First-principles data

| compound | case | theory | remark | isotropic ¹⁷O hyperfine coupling [MHz] | principal ¹⁷O hyperfine value (smallest in size) [MHz] | principal ¹⁷O hyperfine value (middle in size) [MHz] | principal ¹⁷O hyperfine value (largest in size) [MHz] |
|---|---|---|---|---|---|---|---|
| a-InGaZnO4 (cooling rate 270 K/ps) | O atom (neighbours Ga at 1.92 Å (which has 4 O), In at 2.20 Å (4 O), In at 2.24 Å (5 O), In at 2.35 Å (6 O); 2.7 Å from the defect) at an O vacancy (charge +1; the missing O was bonded to 2 In and 2 Zn; nearest metals Zn at 1.9 Å, In at 2.2 Å, In at 2.3 Å, Zn at 2.5 Å and Zn at 3.2 Å) | DFT-r2SCAN | not checked against measurements; a learned potential made the glass; this form is never the stable one in HSE06 | -87.0 | -79.0 | -80.0 | -101 |